crystal	system	functional	remark	ΔH_298K for the reaction [eV]
reaction Ru(CH2CHCHCH2)(PhEt)(g) + 8 H2O(g) → Ru(s) + PhEt(g) + 4 CO2(g) + 11 H2(g)	PhEt: ethylbenzene	ωB97M(2) with measured sublimation enthalpies	the same calculation in ωB97M-V missed its lab check	2.31
reaction MoO2Cl2(g) + 3/2 N2H4(g) → Mo(s) + 3/2 N2(g) + 2 HCl(g) + 2 H2O(g)	-	ωB97M(2) with measured sublimation enthalpies	the same calculation in ωB97M-V missed its lab check	-1.61